orthorhombic Zn2Si2AsP3 in P222_1
functional: r2SCANh
magnetic moment per atom: 0.0 Bohr magnetons per atom

tetragonal SrMnSn in P4/nmm
functional: r2SCAN+rVV10
magnetic moment per atom: 0.0 Bohr magnetons per atom

rhombohedral Sr2Gd2O5 in R-3m
functional: r2SCAN meta-GGA
magnetic moment per atom: 0.0 Bohr magnetons per atom

tetragonal Li2Ag3Ni2F10 in I4/mmm
functional: r2SCAN+U
remark: the magnetic order is undecided
magnetic moment per atom: 0.1 Bohr magnetons per atom

monoclinic Na4Co5S10 in C2/m
functional: r2SCAN meta-GGA
magnetic moment per atom: 0.0 Bohr magnetons per atom

tetragonal SmPd6In in P4/mmm
functional: r2SCAN meta-GGA
remark: 4f moments left out
magnetic moment per atom: 0.0 Bohr magnetons per atom

monoclinic Sn3S2I2 in C2/m
functional: HSEsol
magnetic moment per atom: 0.0 Bohr magnetons per atom

MgC2O4 in P21/c
functional: r2SCAN+rVV10
magnetic moment per atom: 0.0 Bohr magnetons per atom